First-principles data

1. Sc4AsTe3 (Cmmm): DFT-LDA density of states within about 0.4 eV of the Fermi energy 0.611 states/eV per atom
2. Sr₂NiO₄ (I4/mmm): DFT (PBEsol) theoretical density 5.630 g cm⁻³, mean nearest-neighbor separation 2.066 angstrom, avg. distance from Sr to its 9 NNs 2.610 angstrom
3. Ag₃AuIn₈ (Ibam): r2SCAN meta-GGA calculated energy gap 0.00 eV
4. Ba₂AlBiO₆ (Fm3̄m): SevenNet-l3i5 (machine-learned potential) Voigt–Reuss–Hill shear modulus 83.12 GPa, VRH-averaged elastic modulus E 204.2 GPa, elastic stiffness constant C11 213.8 GPa, elastic stiffness constant C12 80.93 GPa, elastic stiffness constant C44 96.58 GPa, ν_VRH 0.228
5. Sc8PdCu2 (C2/m), (110) surface, 8.9 Å film: PET-MAD-S 1.6 (machine-learned potential) surface formation energy 1.58 J m-2
6. VIr3 (Pm-3m), W substituting for Ir, 1 in 24: PBEsol+DMFT largest long-lived d-shell local moment in the paramagnetic state 0.153 μ_B, max. d-shell μ_inst 1.819 μ_B
7. AgSn2Sb (R-3m), (11-20) surface, 4.2 Å film: r2SCAN meta-GGA mean nearest-neighbor separation 2.830 angstrom, separation of the film's two opposite outermost atomic planes 3.152 angstrom, min. internuclear distance 2.806 angstrom
8. Mo₅Ag(100) surface (P2/m), 5.3 Å slab: r2SCAN meta-GGA workfunction 4.11 eV
9. KLiO(001) surface (Cmce), 9.6 Å slab: DFT (PBEsol) ionization energy 4.07 eV
10. ScCoSn₄ (Fmmm), zinc dopant on a cobalt site (Zn_Co), 1 in every 4 substituted: HSE12s density of states within about 0.4 eV of the Fermi energy 0.453 states/eV per atom
11. Na₄SiCN₄ (C2/m): SevenNet-0 (machine-learned potential) (remark: doubtful) polycrystalline transverse sound velocity 3.217 km/s, θ_D from elastic constants 433.4 K
12. ThSb, (110) film, about 11 Å thick: DFT (PBEsol) calculated energy gap 0.00 eV
13. GaBNP (C2/m), isolated sheet, 1 ML: HSE06+D3 cleavage energy 0.33 J m-2
14. CsK₃Mg₂Pb₂ (Pm), sodium dopant on a magnesium site (Na_Mg), 1 in every 8 substituted: PET-OMAD-S+D3(BJ) (machine-learned potential) substitution energy 0.33 eV
15. Pt₅S₄Se₃Te₃ (P3m1), neutral tellurium interstitial (Teᵢ), 45 atoms per supercell, pure elements as reference: r2SCAN+D3(BJ) (remark: doubtful: the cell, or its vacuum, may be too small for this result) formation energy E_f 2.14 eV
16. Sn₅Ge₇Si₄ (P3m1), aluminum dopant on a tin site (Al_Sn) (next to 3 Si and 1 Sn), 1 in every 15 substituted: DFT (PBEsol) (remark: doubtful: the moment doesn't fit the electron count, so bands are partly filled on this k-mesh) total magnetization of the cell 0.547 μ_B, highest spin magnetic moment among all atomic sites 0.042 μ_B